AM05 run on CoNi2, (001) surface slab, thickness: approx. 10 Å finished: work function = 4.4 eV
PBEsol run on AgCuSb [I4/mmm], (100) surface, 8.3 Å film finished: work function = 4.4 eV
PBEsol run on CaCuRuSi2, (100) surface slab, about 8 Å thick, with strontium in place of the outermost calcium finished: work function = 3.6 eV
HSE06 run on Mg2Pt3Al [Cmmm], (010) surface, 18.5 Å film finished: work function = 4.5 eV
N12 run on ε-NTi2(101) slab [P4_2/mnm], 5.1-Å-thick slab finished: work function = 2.7 eV
r2SCAN+SOC run on Pd2Si [Fm-3m], (110) surface, 12.0 Å film finished: work function = 4.8 eV [measured: Pd2Si (P-62m): work function = 5.1 eV]
r2SCAN run on Co3Ni3Ru(11-20) slab [R3m], 3.8-Å-thick slab (remark: doubtful) finished: work function = 4.2 eV
LDA run on NaPoSe2(101) slab [I4_1/amd], 16.0-Å-thick slab finished: work function = 4.1 eV